[rev-vdW-DF2] reaction Rh(Me-amd)(CO)2* → Rh(Me-amd)(CO)* + CO* on Rh(111) precovered with 11.4 Al per nm², 1.57 nm² cell, Me-amd: N,N'-dimethylacetamidinate (remark: this method missed its lab check on clean surfaces' barriers; the layer has a lower arrangement that the search missed; the barrier may be far too high, as the path may not begin at the reactant's lowest pose; the surface itself rearranges; the search may have missed a lower arrangement of the layer; only an estimate, as no saddle converged; it binds differently on the clean surface): E_TS(covered) − E_TS(clean), both relative to the gas phase = 0.14 eV
[rev-vdW-DF2] loss of a (CH3)3CN ligand from adsorbed Mo((CH3)3CN)2Cl2 to give adsorbed Mo((CH3)3CN)Cl2 and adsorbed (CH3)3CN on Mo(110) carrying 11.4 Si per nm², cell cross-section 1.75 nm^2 (remark: this method missed its lab check on clean surfaces' barriers; the barrier may be too high, as the path starts above the reactants' lowest state; the surface itself rearranges; the clean surface was searched harder than the layer): E_TS(covered) − E_TS(clean), both relative to the gas phase = 3.45 eV
[r2SCAN+rVV10//rev-vdW-DF2] SiH3CH3* dissociation to SiH2CH3* and H* on the Ni/Si-terminated NiSi(111) surface at a preadsorbed Cl coverage of 6.9 nm⁻², cell cross-section 1.16 nm^2 (remark: the same calculation in rev-vdW-DF2 missed its lab check on clean surfaces' barriers; the saddle has no imaginary mode on a rigid slab; the surface itself rearranges; it binds differently on the clean surface): E_TS(covered) − E_TS(clean), both relative to the gas phase = -0.09 eV
[rev-vdW-DF2] the reaction Ru(CH2CHCH2)2(cod)* → Ru(cyclo[CCH2CH2CHCHCH2CH2CH])(CH2CHCH2)2* + H* on Ru(0001) precovered with 7.5 CO per nm², 1.59 nm² cell, cod: 1,5-cyclooctadiene (remark: this method missed its lab check on clean surfaces' barriers; the barrier may be too high, as the path starts above the reactants' lowest state; the clean surface's value is doubtful): E_TS(covered) − E_TS(clean), both relative to the gas phase = 0.60 eV